Within DFT (r2SCAN), Li2Ti2CoRhSi2 (space group P-4m2) is found to have an atomic volume of 12 Å³ per atom.